Computed values

crystal  space group  system  method  remark  result
La2MgIn9  P-3m1  +3% biaxial strain in the (0001) plane  r2SCAN+rVV10  -  density of states within about 0.4 eV of the Fermi energy 0.526 states/eV per atom
ordered HgS0.5Se0.5  P3m1  -  PBEsol+D3(BJ)  doubtful: it includes the strain energy of another functional's geometry  ΔHf -0.17 eV per atom